DFT results

| Formula | Symmetry | Theory | Formation energy [eV per atom] |
|---|---|---|---|
| Al1 Ga2 N3 | Cm | MACE-MPA-0 (machine-learned potential) | -0.84 |